Calculated properties

compound  symmetry  functional  remark  ΔH_mix relative to WOBr4 (I4) and WOI4 (I4) [meV/atom]
ordered WOI3.5Br0.5  P1  LDA  doubtful: it includes the strain energy of another functional's geometry  0.721
ordered WOI2.5Br1.5  P1  LDA  doubtful: it includes the strain energy of another functional's geometry  2.541